First-principles data

* InGaZnO$_{4}$ quenched into the amorphous state at 3 K ps⁻¹, Ga atom (bonded to 4 O; 3.33 Å from the defect) at interstitial H (charge +1; as a hydroxyl; nearest metals Zn at 2.4 Å, Zn at 2.5 Å, In at 2.6 Å, In at 2.8 Å and Ga at 3.3 Å): DFT-r2SCAN (remark: such values missed their lab check; a learned potential made the glass) ⁷¹Ga QCC (C_Q) 22.0 MHz, η$_{Q}$ 0.31